Q: What does DD-RSH-CAM, as a correction to r2SCAN give for the (01-12) surface of Ba3SeO6 (R-3) (remark: from the mean of two faces 0.4 eV apart)?
A: The ionisation energy by DD-RSH-CAM is 6.08 eV and the electron affinity by DD-RSH-CAM is -0.41 eV.

Task: estimate the DD-RSH-CAM, as a correction to r2SCAN result for the zircon-type lutetium orthovanadate(100) surface (I4$_{1}$/amd) (against: water).
Answer: ionisation energy by DD-RSH-CAM 9.74 eV and electron affinity by DD-RSH-CAM 3.75 eV

Task: estimate the DD-RSH-CAM, as a correction to r2SCAN+rVV10 result for the tetragonal RbClF(110) surface (P4/mmm).
Answer: ionisation energy by DD-RSH-CAM 7.74 eV and electron affinity by DD-RSH-CAM 1.27 eV

Task: estimate the DD-RSH-CAM, as a correction to r2SCAN+rVV10 result for the alpha-BaZr(PO$_{4}$)$_{2}$(11$\bar{2}$) surface (C2/m).
Answer: ionisation energy by DD-RSH-CAM 10.38 eV and electron affinity by DD-RSH-CAM 1.68 eV